DFT results

GaIn2Sb3 [Imm2] | PBEsol | Hill-averaged shear modulus G_H: 23.18 GPa | Hill Young's modulus E_H: 59.41 GPa | Poisson's ratio (Voigt–Reuss–Hill average): 0.281 | Vickers hardness predicted by an empirical model: 3.501 GPa | longitudinal sound velocity v_l (polycrystalline): 3.669 km/s | polycrystalline shear wave velocity: 2.024 km/s